## NaCuHgSnSSe3 [P1, no. 1]
LDA results
volume: 25.1 Å³ per atom